| formula | symmetry | case | theory | remark | result |
|---|---|---|---|---|---|
| monoclinic HfO2 | - | N–F defect pair (N(i)–F(O)), lowest-energy configuration for each charge state | r2SCAN | not checked against measurements | algebraically smallest eigenvalue of Pij, the elastic dipole tensor, in the 0 charge state (positive if the crystal expands) 2.7 eV; intermediate eigenvalue of the elastic dipole tensor in charge state 0 (positive for lattice expansion) 8.7 eV; largest eigenvalue of the defect force-dipole tensor at charge 0 (positive when the defect expands the lattice) 11.2 eV |
| 4H-SiC | P63mc, No. 186 | substitutional B impurity at the C site (B(C)), lowest-energy configuration for each charge state | HSE06 | not checked against measurements | lowest principal value of the elastic dipole tensor for q = +1, EF = E_VBM (positive = expansive) 5.0 eV; elastic dipole tensor, middle principal component, q = +1, EF at VBM, positive if the defect expands the lattice 5.0 eV; largest eigenvalue of the defect force-dipole tensor at charge +1, with the Fermi level at the valence band edge (positive when the defect expands the lattice) 10.2 eV |